Simulation summary

Co on W's site beside an adatom of H in free-standing monolayer 2H-WSe2 by r2SCAN+rVV10 (remark: a lower bound, as the guest's own compounds aren't counted; not checked against measurements) → neutral defect formation energy under W-rich conditions, with Co referenced to hcp Co and H to H2 gas 3.03 eV, neutral defect formation energy under Se-rich conditions, with Co referenced to hcp Co and H to H2 gas 1.41 eV
Fe on N's site in free-standing monolayer h-BN by r2SCAN+rVV10 (remark: depends on the cell's size; a lower bound, as the guest's own compounds aren't counted; not checked against measurements) → formation energy of the neutral defect, B-rich, relative to body-centred cubic Fe 6.35 eV, formation energy of the neutral defect, N-rich, relative to body-centred cubic Fe 9.04 eV